Calculated properties

crystal & space group & system & theory & remark & result \\
\hline
CoAl & Pm-3m & free-standing 1.27 nm diameter [100] nanowire, 32 atoms per repeat, as Al16Co16 & r2SCAN on rescaled PBEsol geometries & this method missed its lab check on elements' work functions & work function 4.17 eV \\
bare Cu(111) slab & - & full inhibitor layer of phenol (bound by phenol → C6H5O* + ½ H2), 1.48 nm² cell, 4.7 molecules per nm² & optB88-vdW//r2SCAN+rVV10 & r2SCAN+rVV10 missed its lab check on layers' densities and losses; the full layer is bonded otherwise than a lone molecule & mean reaction energy per molecule -0.62 eV; reaction energy of putting back the most weakly held molecule -0.77 eV \\
Ni5Ge3 & C2/c & r2SCAN structure, axes c < b < a & HSE06 + Boltzmann transport with a constant relaxation time & the same calculation in r2SCAN missed its lab check on Hall coefficients for a constant mean free path & ordinary weak-field Hall coefficient at 295 K (negative if electron-like) (averaged over directions) 0.799 ×10⁻¹⁰ m³/C \\
aqueous cleavage of the Zn-O bond of Zn(OH)(H2O)2-OIn(OH)2(H2O) (a cluster model of an oxide of In, Ga, Zn or Sn, such as IGZO or ITO) by oxalic acid & - & 3 further explicit waters, etchant at 1 mol/L, a path on which the metal first binds the new group & LC-ωPBE-D3(BJ)/SMD//B3LYP-D4 & this method missed its lab check; rough, as its top isn't a saddle; the metal has fewer neighbors than in many solids, so may react far more easily than its film; the metal may hold too few waters; ωB97M-V's barriers on metals are below measured ones; forms with a further bridge, which can be much lower, were left out & Gibbs energy barrier at 25 °C (largest rise from the reactants or any minimum reached first) 36.5 kJ/mol; log10 of the Eyring rate per bond in s⁻¹ (25 °C, 1 mol/L of etchant) 6.4 \\
pair of neutral S and Cd atoms in vacuum & - & lowest electronic state found, relative to the separate atoms & scalar-relativistic MP2 & not checked against measurements & interaction energy (0.25 Å apart) 8198.8 eV; interaction energy (0.3 Å apart) 5464.7 eV; interaction energy (0.35 Å apart) 3781.9 eV; interaction energy (0.4 Å apart) 2646.1 eV; interaction energy (0.45 Å apart) 1902.0 eV; interaction energy (0.5 Å apart) 1405.2 eV \\
gas-phase dissociation SbMe⁺ → Sb + CH3⁺ & - & - & ωB97M-V//ωB97X-D3(BJ) & not checked against measurements & dissociation energy at 0 K 3.98 eV \\
CsCl-type PdIn & - & r2SCAN structure & HSE06 + Boltzmann transport with a constant relaxation time & the same calculation in r2SCAN missed its lab check on Hall coefficients for a constant mean free path & ordinary weak-field Hall coefficient at 295 K (negative if electron-like) 0.450 ×10⁻¹⁰ m³/C \\
C interstitial inside the layer of free-standing monolayer 1T-PtSe₂ & - & - & dielectric-dependent range-separated hybrid r2SCAN & the same atoms are lower as another defect; such values missed their lab check & transition level above valence band (+1/0) 0.82 eV; transition level below conduction band (+1/0) 1.65 eV; transition level relative to the vacuum level (+1/0) -5.62 eV; transition level above valence band (0/-1) 1.79 eV; transition level below conduction band (0/-1) 0.69 eV; transition level relative to the vacuum level (0/-1) -4.65 eV \\
aqueous cleavage of the Si-H bond of Si(AsH2)(SiH3)(OH)-H (a cluster model of silicon with arsenic) by HF2⁻ & - & 3 further explicit waters, etchant at 1 mol/L, associative path & LC-ωPBE-D3(BJ)/SMD//B3LYP-D4 & this method missed its lab check & Gibbs energy of the reactant complex relative to the separated reactants (25 °C) 21.3 kJ/mol; Gibbs energy of the first transition state relative to the separated reactants (Si-F forms, 25 °C) 54.7 kJ/mol; Gibbs energy of the intermediate relative to the separated reactants (adduct, 25 °C) 36.9 kJ/mol; Gibbs energy of the second transition state relative to the separated reactants (Si-H breaks and H transfer, 25 °C) 64.6 kJ/mol; Gibbs energy of the product complex relative to the separated reactants (25 °C) -58.0 kJ/mol \\
amorphous SiO₂ surface with an OH density of 4.1 nm⁻² & - & reaction O-H* + SiCl4 → O-SiCl3* + HCl, 1.45 nm² cell, gas at 10 Pa & transition-state theory on rev-vdW-DF2//r2SCAN+rVV10 & this method missed its lab check on sticking probabilities; one patch of a glass that a learned potential made; the adsorbed and transition states count from slightly different forms of the surface; the slab has a lower form & log10 of the net rate per site in s⁻¹, ignoring competing reactions (150 °C) -7.8; log10 of the net rate per site in s⁻¹, ignoring competing reactions (250 °C) -6.4; log10 of the net rate per site in s⁻¹, ignoring competing reactions (350 °C) -5.5; log10 of the net rate per site in s⁻¹, ignoring competing reactions (450 °C) -4.7 \\
the gas-phase dissociation V(iPr)Cl3⁺ (rearranged) → V(iPr)Cl2⁺ + Cl & - & - & ωB97M-V//ωB97X-D3(BJ) & not checked against measurements & dissociation energy at 0 K 3.28 eV \\
pristine p(2×2)-reconstructed Si(100) with buckled dimers & - & Mo atom (in C5MoO5; bonded to 5 C, and to Si of the surface) of reacted Mo(CO)6 (split into C5MoO5 (on Si) and CO (on Si)), coverage 0.85 per nm² & r2SCAN ΔSCF on r2SCAN+rVV10 geometries & not checked against measurements; other products may be lower; less sure for a transition metal in a compound & core-level Mo 3d5/2 binding-energy shift (relative to Mo bonded to 6 C in gaseous hexacarbonylmolybdenum) -1.48 eV; initial-state part of the Mo 3d5/2 shift (relative to Mo bonded to 6 C in gaseous hexacarbonylmolybdenum) 0.18 eV; final-state (screening) part of the Mo 3d5/2 shift (relative to Mo bonded to 6 C in gaseous hexacarbonylmolybdenum) -1.66 eV \\
LiCaGe2 & Pnma & r2SCAN structure, axes b < a < c & r2SCAN+SOC & - & ballistic conductance per area (across the (111) plane) 0.320 ×10¹⁵ S/m² \\
coherently strained Au on Ru(0001) & - & - & r2SCAN+rVV10 & - & biaxial misfit strain (positive if stretched) (against its own fcc (111)) -7.0 % \\
the gas-phase protolysis Ir(acac)(CO)2 + HCOOH → Ir(HCOO)(CO)2 + Hacac & - & Hacac: acetylacetone (enol), acac: acetylacetonate & ωB97M-V//ωB97X-D3(BJ) & - & Eckart tunneling factor at the highest transition state (100 °C) 1; Eckart tunneling factor at the highest transition state (200 °C) 1; Eckart tunneling factor at the highest transition state (300 °C) 1; Eckart tunneling factor at the highest transition state (400 °C) 1 \\
reaction Ir(C2H4)2Cp(g) + 49/4 O2(g) → Ir(s) + 9 CO2(g) + 13/2 H2O(g) & - & - & ωB97M-V with measured sublimation enthalpies & this method missed its lab check & reaction enthalpy at 298 K -54.16 eV \\
pair of neutral B and Sn atoms in vacuum & - & lowest electronic state found, relative to the separate atoms & scalar-relativistic LDA & not checked against measurements & interaction energy (0.4 Å apart) 988.4 eV; interaction energy (0.45 Å apart) 731.8 eV; interaction energy (0.5 Å apart) 551.9 eV; interaction energy (0.6 Å apart) 316.5 eV; interaction energy (0.7 Å apart) 185.0 eV; interaction energy (0.8 Å apart) 111.8 eV \\
clean, distorted cubic TaN(100) surface & - & Si atom (bonded to N and 3 C) of intact adsorbed SiMe3(NMe2), coverage 0.65 per nm² & PBEsol ΔSCF on r2SCAN+rVV10 geometries & not checked against measurements; the thin slab distorts; the surface is metastable, as it has a lower form; the slab is probably too thin, so it may be 0.4 eV off; at best metastable, as a reacted form is lower; the hole is probably overscreened in this small cell & core-level Si 2p3/2 binding-energy shift (relative to Si bonded to N and 3 C in gaseous SiMe3(NMe2), after adding the adsorbate-free surface's work function) -0.11 eV \\
TiSi₂ & Fddd, orthorhombic & vacancy-mediated migration of Ag, on Si's site, paired with a vacancy of Si, axes a < b < c & r2SCAN & not checked against measurements & solute-vacancy binding energy (positive if they attract) 0.64 eV \\
clean a-InGaZnO₄ slab & - & - & PBEsol ΔSCF on r2SCAN+rVV10 geometries & its lab check passed, but had no case like this; one small patch, and a learned potential made the glass & core-level O 1s binding energy (interior line, about 5 Å deep, from the vacuum level, calibrated to one measured line) 536.09 eV \\
OH-terminated amorphous HfO₂ (6.7 OH nm⁻²) & - & Hf atom (in C6H18HfN3; bonded to 3 N, and to 2 O of the surface) of the adsorbed product of the step O-H* + Hf(NMe2)4 → O-Hf(NMe2)3* + HNMe2, coverage 0.84 per nm² & HSE06 ΔSCF on r2SCAN+rVV10 geometries & not checked against measurements; one small patch, and a learned potential made the glass; the product may have lower forms; less sure for a transition metal in a compound & core-level Hf 4f7/2 binding-energy shift (relative to Hf bonded to 4 N in gaseous Hf(NMe2)4) -0.21 eV \\
amorphous In-Ga-Zn oxide (In:Ga:Zn = 5:1:3) & - & O atom (of a hydroxyl; neighbours Ga at 1.96 Å (which has 4 O), In at 2.27 Å (6 O), In at 2.30 Å (6 O); H at 1.001 Å; 1.0 Å from the defect) at interstitial H (charge +1; as a hydroxyl; nearest metals Zn at 2.4 Å, In at 2.6 Å, Ga at 2.6 Å, In at 2.8 Å and In at 3.1 Å), 1 eV broadening, energy scale calibrated to ZnO's measured peak & LAK with a full core hole on r2SCAN geometries & such values missed their lab check; a learned potential made the glass & onset of the O K-edge absorption (where the cross-section reaches 0.25 Mb) 533.90 eV; centroid of the O K-edge absorption (over 528 to 548 eV) 539.48 eV; peak energy of the O K-edge absorption (1st of 2 peaks) 536.1 eV; peak energy of the O K-edge absorption (2nd of 2 peaks) 539.6 eV \\
an O vacancy with added N near the interface of amorphous Al2O3 on amorphous InGaZn4O7 & - & 5.2 Å into the amorphous Al2O3 from interface 1 & HSE06 & one site in one model & net spin moment (charge state 0) 1 μB; length of the N atom's shortest bond, to Al (charge state 0) 1.858 Å; intrinsic atomic orbital (IAO) charge of the N atom (charge state 0) -0.77 e; largest Hirshfeld spin of one atom, on N (charge state 0) 0.69 μB \\
fcc Rh(100) with a thin melt-quenched Al₂O₃ overlayer & - & layer of 52 atoms per nm², mean of 2 samples, 116 Å² surface cell & r2SCAN & not checked against measurements; a learned potential made the layer & fraction of reflected electrons that keep their in-plane wavevector 0.48; fraction of electrons reflected into another band 0.42 \\
antipolar Hf₀.₅Zr₀.₅O₂ (orthorhombic, Pbca, No. 61) with site occupancies of 12.5% Nb (cation) and 6.25% N (anion) & - & stress-free, one quasi-random Hf14Zr14Nb4O60N4 cell & r2SCAN+rVV10 & not checked against measurements & energy relative to the polar Pca21 phase -6.6 meV per formula unit \\
Al located at the Σ5 (001) twist grain boundary of fcc Rh & - & one solute atom per 0.72 nm² & r2SCAN & only its sign was checked against measurements & Rice-Wang change in the work of separation per solute atom (negative if embrittling) (solute at its most stable site on either fracture surface) -0.03 eV; change in the work of separation per area (solute at its most stable site on either fracture surface) -0.01 J/m² \\
gas-phase dissociation α-terpinene → C7H9 (SMILES CC1=CC=[C]CC1) + iPr & - & parent molecule: 1-isopropyl-4-methyl-1,3-cyclohexadiene & r2SCAN-D4//ωB97X-D3(BJ) & not checked against measurements & bond dissociation energy at 0 K 3.82 eV \\
TiN(111) terminated by a full O overlayer where the next N plane would sit, with one H per three O & - & MoOCl4 adsorbed, 0.93 nm² cell & transition-state theory on r2SCAN+rVV10 & not checked against measurements; includes a rearrangement of the surface & Arrhenius activation energy of molecular desorption (250 °C) 1.92 eV; log10 of the prefactor of molecular desorption in s⁻¹ (250 °C) 18.1; log10 of the rate constant of molecular desorption in s⁻¹ (150 °C) -4.7; log10 of the rate constant of molecular desorption in s⁻¹ (250 °C) -0.3; log10 of the rate constant of molecular desorption in s⁻¹ (350 °C) 2.6; log10 of the rate constant of molecular desorption in s⁻¹ (450 °C) 4.8 \\
amorphous In-Ga-Zn oxide (In:Ga:Zn = 4:2:3) & - & In atom (bonded to 6 O; 3.80 Å from the defect) at interstitial H (charge -1; as H on metal; nearest metals Zn at 1.7 Å, Zn at 1.8 Å, In at 2.4 Å, In at 3.2 Å and Ga at 3.2 Å) & r2SCAN & such values missed their lab check, which had only other elements; a learned potential made the glass; usually not the lowest form at this charge; includes a lasting rearrangement of the glass & quadrupole coupling C_Q of ¹¹⁵In 130 MHz; field-gradient asymmetry η 0.33 \\
gaseous AlMe3(py) & - & name: trimethyl(pyridine)aluminium & ωB97X-D3(BJ) & - & Hirshfeld charge on the Al atom 0.42 e; Hirshfeld charge on each methyl ligand -0.25 e; Hirshfeld charge on the pyridine ligand 0.33 e \\
amorphous indium gallium zinc oxide with an atomic ratio of In:Ga:Zn = 3:1:1 & - & O atom (bonded to 3 In; to 4 In without the defect; 2.72 Å from the defect) at interstitial H (charge +1; as a hydroxyl; nearest metals Zn at 2.5 Å, In at 2.7 Å, Zn at 2.7 Å, In at 2.8 Å and Zn at 2.8 Å) & HSE06 on r2SCAN geometries & such values missed their lab check; a learned potential made the glass & quadrupole coupling C_Q of ¹⁷O 4.57 MHz \\
Mo–S divacancy in freestanding monolayer 2H-MoS₂ & - & - & HSE06 & such sites, shapes and spins missed their lab check & net spin moment (charge +1) 1 μB; net spin moment (charge -1) 1 μB \\